When LaScPt2Zn (I-4m2) (+3% biaxial strain in the (001) plane, other dimensions held) is calculated with PET-OMAD-S (machine-learned potential), the softest optical mode frequency at q = 0 (negative if unstable) is 43.49 1/cm.
We ran HSE06 on CaTiIr2Ge (I-4m2) and found that its softest optical mode frequency at q = 0 (negative if unstable) is 117.3 1/cm.
When Co3PdGeSi3 (R3) is calculated with r2SCAN, the softest optical mode frequency at q = 0 (negative if unstable) is 125.6 1/cm.
When CaBiSbF8 (Cm) is calculated with rVV10, the softest optical mode frequency at q = 0 (negative if unstable) is 60.00 1/cm.